DFT (r2SCAN) gives an isolated sheet of bismuth oxybromide (in the unit cell of BiOCl) an electron affinity (EA) of 4.56 eV. DFT (PBEsol) predicts that an isolated sheet of ordered SnSe0.5Te0.5 (+2.4% in-plane biaxial strain) has an electron affinity (EA) of 3.88 eV. DFT (r2SCAN) predicts that an isolated sheet of PbFI (uniaxial strain of +2% in the sheet plane, transverse to the shortest primitive vector) has an electron affinity (EA) of 4.19 eV. DFT (r2SCAN) predicts that a sheet of PbI2 has an electron affinity (EA) of 3.76 eV. rSCAN predicts that an isolated sheet of ordered In0.75Ga0.25Te (+1.5% uniaxial strain along the shortest lattice vector) has an electron affinity (EA) of 4.17 eV. r2SCAN+rVV10 gives an isolated sheet of CdSn5O6 (-0.8% in-plane biaxial strain) (remark: doubtful) an electron affinity (EA) of 3.37 eV. DFT (LDA) gives an isolated sheet of ordered AsSbS0.5Te2.5 an electron affinity (EA) of 4.31 eV. DFT (r2SCAN) predicts that a sheet of AuF (on the lattice of TlF) has an electron affinity (EA) of 6.21 eV. DFT (PBEsol) gives an isolated sheet of titanium disulfide (in the unit cell of HfS2) an electron affinity (EA) of 5.72 eV. DFT (r2SCAN) gives an isolated sheet of ZrSnSSe3 an electron affinity (EA) of 6.07 eV. DFT (PBEsol) gives an isolated sheet of tungsten disulfide an electron affinity (EA) of 3.80 eV. hybrid DFT (HSE06) gives an isolated sheet of zinc iodide an electron affinity (EA) of 3.74 eV. DFT (PBEsol) gives an isolated sheet of ordered PtS0.5Se1.5 (in the unit cell of Ge2SSe3) (remark: doubtful) an electron affinity (EA) of 4.55 eV. HSE06@PBE gives an isolated sheet of GST124 (+1% uniaxial strain along the shortest lattice vector) (remark: doubtful) an electron affinity (EA) of 4.53 eV. HISS gives an isolated sheet of gadolinium iodide an electron affinity (EA) of 3.70 eV. DFT (LDA) predicts that an isolated sheet of ordered GeSe0.5Te0.5 (ε_xx = +3%, other strain components zero, x ∥ shortest lattice vector) (remark: doubtful) has an electron affinity (EA) of 4.00 eV.